{"formula": "cubic Fe3Si", "sg": "Fm-3m", "case": "lithium at the silicon position, 1 in 8", "xc": "LDA", "DOS within ~0.4 eV of E_F [states/eV per atom]": 1.104, "DOS spin polarization near E_F [%]": 27.95, "max. atomic spin moment m_s [Bohr magnetons]": 2.276}
{"formula": "monoclinic Ag2HgGeSe3Te (010)", "sg": "Cm", "case": "12.6 Å film", "xc": "PBEsol", "calculated min. direct gap [eV]": 0.610}
{"formula": "SrFeB", "sg": "P4/nmm", "case": "(100) surface, 9.2 Å film", "xc": "HSEsol", "remark": "doubtful", "work function φ [eV]": 2.9}
{"formula": "tetragonal NaLiInGaS4", "sg": "I-4", "xc": "PBEsol+D3(BJ)+SOC", "directional harmonic mean hole mass ⟨1/m_h*⟩⁻¹ [m_e]": 0.862}
{"formula": "tetragonal Ba2Ti5O9", "sg": "P4/mmm", "case": "neutral hydrogen interstitial, 32-atom cell, from the pure elements", "xc": "HSE06", "remark": "doubtful: it includes the strain energy of another functional's geometry", "ΔE_f [eV]": -0.8}
{"formula": "Hf2PtGe2", "sg": "C2/m", "case": "(010) surface, 8.1 Å film", "xc": "HSE06", "remark": "doubtful: it includes the strain energy of another functional's geometry", "surface formation energy [J/m²]": 2.0}
{"formula": "orthorhombic Sc5Rh6Ga", "sg": "Immm", "xc": "r²SCAN", "formation energy per atom [eV per atom]": -1.1}
{"formula": "rhombohedral Mg4Au3In", "sg": "R-3m", "xc": "r²SCAN", "volume [Å³/atom]": 19}
{"formula": "orthorhombic Cd2SeTe", "sg": "Pmm2", "case": "neutral cadmium vacancy (site 3 of 6), 24-atom cell, from the pure elements", "xc": "rev-vdW-DF2", "remark": "doubtful: it includes the strain energy of another functional's geometry", "ΔE_f [eV]": 2.3}
{"formula": "rhombohedral Zr2AuAl3", "sg": "R-3m", "case": "neutral aluminum antisite on the gold site, 48-atom cell", "xc": "r²SCAN", "DOS within ~0.4 eV of E_F [states/eV per atom]": 0.631}
{"formula": "monoclinic MnFe2Ni3 (100)", "sg": "C2/m", "case": "3.7 Å film", "xc": "r2SCAN+rVV10", "calculated E_gap [eV]": 0.0}
{"formula": "triclinic Pb7S5Se2 (110)", "sg": "P-1", "case": "8.2 Å film", "xc": "HSE06", "mean nearest-neighbor separation [Å]": 2.734, "slab thickness between the outermost nuclei [Å]": 7.623, "minimum distance between any two atoms [Å]": 2.611}
{"formula": "L21 MnCo2Si", "case": "indium at the cobalt position, 25% In", "xc": "PBEsol+DMFT", "largest long-lived d-shell local moment in the paramagnetic state [Bohr magnetons]": 3.026, "maximum instantaneous local moment of a d shell [Bohr magnetons]": 3.286}
{"formula": "cubic TiMnRhGe", "sg": "F-43m", "xc": "BLYP", "calculated min. direct gap [eV]": 0.182}
{"formula": "tetragonal ZnIn2GeN4 (100)", "sg": "I-42m", "case": "11.9 Å film", "xc": "HSE06", "calculated E_gap [eV]": 0.2}
{"formula": "Ba5Sr2Au2", "sg": "P-3m1", "case": "(11-20) surface, 4.5 Å film", "xc": "PBEsol", "work function φ [eV]": 2.3}
{"formula": "tetragonal CdZnO2", "sg": "I-42d", "case": "neutral cadmium vacancy, 32-atom cell", "xc": "PBEsol+D3(BJ)", "cell spin magnetic moment [Bohr magnetons]": 1.906, "max. atomic spin moment m_s [Bohr magnetons]": 0.372}
{"formula": "monoclinic InAl2NAs2 (010)", "sg": "Cm", "case": "5.6 Å film", "xc": "HSE06", "calculated min. direct gap [eV]": 1.421}
{"formula": "monoclinic NaLiPb2S3", "sg": "Cm", "xc": "LDA", "calculated E_gap [eV]": 0.6}
{"formula": "rhombohedral SnSb2Te4", "sg": "R-3m", "case": "hafnium at the antimony position, 1 in 8", "xc": "r2SCAN+rVV10+SOC", "calculated largest E_g near the Fermi energy [eV]": 0.303, "calculated HOMO-LUMO gap [eV]": 0.000}
{"formula": "HfAsP", "sg": "P4/nmm", "case": "(100) surface, 7.2 Å film", "xc": "TASK", "remark": "doubtful", "DOS within ~0.2 eV of E_F [states/eV per atom]": 0.478}
{"formula": "tetragonal GdNbO4 (001)", "sg": "I41/a", "case": "11.0 Å film", "xc": "N12", "remark": "doubtful: it includes the strain energy of another functional's geometry", "surface formation energy [J/m²]": 0.7}
{"formula": "YI3", "case": "isolated sheet", "xc": "HSE06", "VBM depth below vacuum [eV]": 7.3}
{"formula": "orthorhombic B3N2P", "sg": "C222", "case": "sulfur at the nitrogen position (site 3 of 3), 1 in 8", "xc": "HSE06", "calculated largest E_g near the Fermi energy [eV]": 1.800, "calculated HOMO-LUMO gap [eV]": 0.000}
{"formula": "La6In2Sb", "case": "(10-10) film, about 8 Å thick (on the ordered crystal's own axes), with Ga for the outermost In", "xc": "vdW-DF3-opt2", "work function φ [eV]": 3.2}
{"formula": "monoclinic SrTiO3 (100)", "sg": "P21/m", "case": "10.8 Å film", "xc": "SevenNet-l3i5 (machine-learned potential)", "surface formation energy [J/m²]": 0.8}
{"formula": "hexagonal Co3Si", "sg": "P63/mmc", "case": "antimony at the silicon position, 1 in 6", "xc": "PBEsol+DMFT", "largest long-lived d-shell local moment in the paramagnetic state [Bohr magnetons]": 0.317, "maximum instantaneous local moment of a d shell [Bohr magnetons]": 1.450}
{"formula": "tetragonal K2UO4 (001)", "sg": "I4/mmm", "case": "19.8 Å film", "xc": "HSE06", "calculated E_gap [eV]": 3.9}
{"formula": "orthorhombic BeZnSeTe", "sg": "Pmm2", "case": "neutral tellurium self-interstitial, 32-atom cell, from the pure elements", "xc": "r²SCAN", "ΔE_f [eV]": 2.9}
{"formula": "monoclinic Sc4CN", "sg": "P2/m", "case": "neutral carbon antisite on the nitrogen site, 24-atom cell", "xc": "HISS", "DOS within ~0.4 eV of E_F [states/eV per atom]": 0.470}
{"formula": "triclinic BiTaO4", "sg": "P-1", "case": "niobium at the bismuth position (site 1 of 2), 1 in 4", "xc": "PBE0", "remark": "doubtful: differences from other cells or methods may come from unequal k-meshes, smearings or other settings", "max. atomic spin moment m_s [Bohr magnetons]": 1.177}
{"formula": "tetragonal TaCo3 (100)", "sg": "I4/mmm", "case": "7.2 Å film", "xc": "HISS", "magnetic moment [μB/atom]": 1.1}